We ran HSE06 ΔSCF on r2SCAN+rVV10 geometries on a surface Si atom (bonded to 3 N; level with the adsorbate-free surface's top heavy atom) beside adsorbed atomic O on bare β-Si3N4(0001) (coverage 0.67 per nm²) (remark: its lab check passed, but had no case like this; the surface is metastable, as it has a lower form; a bond of the surface opens) and found that its E_B(Si 2p3/2) (adsorbate-free surface E_vac = 0, calibrated to one experimental line) is 106.89 eV and its Si 2p3/2 relative binding energy (substrate line set to zero) is 0.08 eV. When SiH4 adsorbed on Si(100)-(2×1) with one OH and one H per dimer, all OH on the same side of the row (coverage 0.85 per nm², intact) is calculated with r2SCAN+rVV10, the surface preparation energy (distortion to the adsorption geometry) is 0.02 eV, the deformation energy of the adsorbate is 0.01 eV, the interaction energy of the deformed adsorbate and surface is -0.29 eV, the nonlocal dispersion component of E_ads is -0.16 eV, the ΔE_ZPE on adsorption is 0.06 eV and the maximum harmonic frequency of the adsorbate is 2253 cm-1. When the gas-phase dissociative electron attachment e⁻ + AsCl2(NEt2) → AsCl2 + NEt2⁻ is calculated with PBE0-D3(BJ)//ωB97X-D3(BJ) (remark: not checked against measurements), the 0 K thermochemical threshold energy is 1.85 eV. When the reaction Al(CH3)3* → Al(CH3)2* + CH3* on Al-terminated θ-CuAl2(001) precovered with 2.2 acac per nm² (1.83 nm² cell, acac: acetylacetonate) is calculated with harmonic transition-state theory on r2SCAN+rVV10//rev-vdW-DF2 (remark: the same calculation in rev-vdW-DF2 missed its lab check on clean surfaces' barriers; the surface itself rearranges; the layer rearranges into a higher form than its reference, and a lower one may exist; the layer has a lower arrangement that the search missed; the barrier may be too low, as DFT didn't follow the whole path; getting through the layer probably has a higher barrier), the log10 of the reverse rate constant in s⁻¹ at 300 °C, per site at unit coverages is -1.3. When the Si–Si oxidation reaction between the HO2⁻ anion and the SiH(SiH3)2–SiH3 molecular cluster model of silicon in water (3 further explicit waters, etchant at 1 mol/L, multistep oxidation) is calculated with r2SCAN-D4/SMD//B3LYP-D4 (remark: this method missed its lab check; the change with temperature is unreliable), the log10 of the pseudo-first-order Eyring rate constant per bond in s⁻¹ at 80 °C and 1 mol/L etchant is 6.9. When Al2O3 (R-3c) (corundum-type structure, in tension along [10-10], other stresses relaxed) is calculated with r2SCAN meta-GGA (remark: this method missed its lab check), the ideal tensile strength (ITS, first local maximum in true stress) is 29.7 GPa and the σ_ideal/E is 0.068. When the reaction Si-H + H2O → Si-OH + H2 of one molecule with one Si-H bond in non-crystalline SiCN hydrogenated to 39 at.% H (cell formula Si36N22C28H54) (at the bond with the lowest transition state found) is calculated with r2SCAN+rVV10 (remark: barely checked against measurements; the glass is a bond-switching model; probably about 0.2 eV too low, to judge by coupled cluster on molecules), the activation energy E_a from the lowest-energy pre-reaction state at the bond is 1.51 eV. We ran harmonic transition-state theory on optB88-vdW//rev-vdW-DF2 on scission of chemisorbed RuO4 into adsorbed RuO3 and adsorbed O on CsCl-type RuSi(110) with Ru/Si termination (remark: the same calculation in rev-vdW-DF2 missed its lab check on barriers; the surface itself rearranges; a reactant or product has no intact minimum) and found that its log10 k_f(200 °C) in s⁻¹ is 2.3, its log10 k_f(300 °C) in s⁻¹ is 4.3, its log10 k_f(400 °C) in s⁻¹ is 5.7 and its log10 of the reaction probability per gas-surface collision at 300 °C is 0.0.